- Ni2Zn3 in P4/m: DFT (PBEsol) e-ph-limited resistivity at 300 K, minimised over current direction 4.72 μΩ cm, resistivity anisotropy ρ_max/ρ_min 2.36, phonon-limited electrical resistivity at 77 K from the Ziman formula 1.20 μΩ cm, temperature coefficient of the phonon-limited resistivity at 300 K 0.361 % per K, Drude transport lifetime τtr at T = 300 K 18.7 fs, Drude plasma frequency ωp from PBEsol 5.84 eV
- Ba2HgAs2 in Ibam, temperature: 300: Boltzmann equation in PET-MAD, on a structure that the potential relaxed and DFT didn't direction-averaged lattice thermal conductivity at 300 K from the phonon BTE with a machine-learning interatomic potential 0.59 W/m·K, MLIP-BTE lattice thermal conductivity κL in the best-conducting direction at 300 K 0.64 W/m·K, lowest principal lattice thermal conductivity (LTC) at 300 K from a phonon BTE calculation with a machine learning potential (MLP) 0.55 W/m·K, lattice thermal conductivity anisotropy ratio κ_max/κ_min at 300 K (BTE, machine-learned potential) 1.17, MLIP-BTE average κ_lat at 300 K with no isotope scattering 0.59 W/m·K, MLIP-predicted mean relative line width of the phonon modes at 300 K from the Peierls-Boltzmann equation 5.9 %
- BiPaO4 in R-3m: r2SCAN+rVV10 magnetic moment per atom 0.00 μB per atom
- BaRh2 in Fd-3m: r2SCAN, from the optical spectrum plasma frequency of the Drude term 3.97 eV
- Li11Cd7Sn2As8 in P-4m2: r2SCAN+rVV10 calculated density 4.98 g cm⁻³, decomposition energy (negative if stable) 40 meV per atom, crystal binding energy relative to isolated atoms 2.62 eV/atom, D(EF) 0.18 per eV per atom
- tetragonal Na3SbS4 in P-421c: G₀W₀@r2SCAN (with r2SCAN's spin-orbit coupling added) theoretical direct bandgap Eg,dir (G0W0 with SOC) 3.86 eV, smallest vertical gap minus band gap by single-shot GW including spin-orbit effects 0.00 eV
- HgWO4 in C2/c: hybrid DFT (HSE06) static dielectric constant κ 11.4
- BaSb2S4 in C2/m: r2SCAN+rVV10 with independent particles and HSE06's gap, where absorption reaches 1 per μm (remark: by direct transitions alone, 0.21 eV above the indirect gap) photon energy at which the absorption coefficient reaches 1 μm⁻¹ 0.85 eV
- Ga2SeS in P63mc: DFT (r2SCAN) DOS effective mass of electrons mde 1.16 m_e, electron effective mass in the lightest direction 0.40 m_e, heaviest principal electron mass 0.50 m_e, CB to CB+1 separation ΔE at the CBM k-point 0.26 eV, hole DOS mass 0.90 m_e, effective hole mass mh* along the direction of smallest mass 0.18 m_e
- Ba2GaSbO6 in Fm-3m: GW (G₀W₀@r2SCAN) theoretical bandgap energy 2.56 eV
- Cs3PdC2 in P-31m: DFT (r2SCAN) magnetic moment per atom 0.00 μB per atom
- Ga4SnTeSe3 in Pa-3: hybrid DFT (HSE06) theoretical bandgap energy 1.97 eV
- Al2GeI8 in C2/m: optB86b-vdW calculated density 4.33 g cm⁻³
- Li2B4O7 in I41cd: DFT (r2SCAN) ion-clamped dielectric constant (r²SCAN) 2.51
- PbICl in C2/m: r2SCAN+rVV10 (remark: without LO-TO splitting) highest Γ-point phonon frequency 179 cm-1
- CuAl2-type Zr2Ni: r2SCAN, from the optical spectrum plasma frequency of the Drude term 3.05 eV
- Li5NdB16O28 in P1: r2SCAN, at 300 K with vibrations mean atomic volume at T = 300 K (r²SCAN, lattice vibrations included) 9.79 Å3/atom
- TiO(SeO3) in P21/c: hybrid DFT (HSE06) formation energy -1.89 eV/atom
- BaPtSb in P-6m2: r2SCAN+rVV10, from the optical spectrum plasma frequency of the Drude term 4.31 eV
- Li2CuAlAs2 in P-4m2, gap: HSE06, wavelength: 589, thickness: 500: r2SCAN with independent particles and HSE06's gap spread in the absorption edge across light polarizations 0.35 eV, absorption coefficient at 589 nm 7.23 per μm, theoretical maximum solar cell efficiency for a film 500 nm thick 26.1 %, ion-clamped dielectric constant within the independent-particle approximation (IPA) 9.96
- Zn4N2Te in R3: DFT (r2SCAN) atomic volume 21.0 Å3/atom
- ThVN3 in R3c: DFT (r2SCAN) magnetic moment per atom 0.00 μB per atom
- Ir2ZnAl in P4/mmm: PBEsol, harmonic ω_max (PBEsol phonons) 391 cm-1, largest imaginary phonon frequency from PBEsol (shown as negative, 0 if none) 0 cm-1, PBEsol frequency of the lowest zone-center optical mode (imaginary given as negative) 111 cm-1, average Zn vibrational frequency (PBEsol) 202 cm-1, Zn RMS thermal displacement per Cartesian direction at 298 K from PBEsol 0.066 angstrom, Zn RMS thermal displacement per Cartesian direction at 0 K from PBEsol 0.0376 angstrom
- portlandite (Ca(OH)2): r2SCAN+rVV10 calculated density 2.34 g cm⁻³, decomposition energy (negative if stable) -40 meV per atom, crystal binding energy relative to isolated atoms 4.57 eV/atom; vs lab value: density 2.24 g/cm³ (portlandite), cohesive energy 2097.9 kJ/mol (298 K, enthalpy of atomisation at 298.15 K)